[r2SCAN] TcGe (P213): rms Fermi velocity = 2.50 10⁵ m/s, Drude plasma frequency for E ∥ a = 2.91 eV, plasma frequency along the b axis = 2.91 eV, plasma frequency along the c axis = 2.91 eV
[HSE06] rhombohedral BaCeSb2 (barium cerium antimonide) (R-3m, #166): calculated band-gap energy = 0.63 eV
[optB86b-vdW] rhombohedral AuGa2Te4 (gold gallium telluride) (R-3m, #166): total magnetic moment per atom = 0.00 Bohr magnetons per atom
[Ziman's formula (on r2SCAN's electron-phonon coupling, with PBEsol's spin-orbit correction)] OsO2 (P42/mnm), spin-orbit: if heavy: (1/ρ)(dρ/dT) of the phonon-limited resistivity at 300 K in r2SCAN with any SOC correction = 0.544 % per K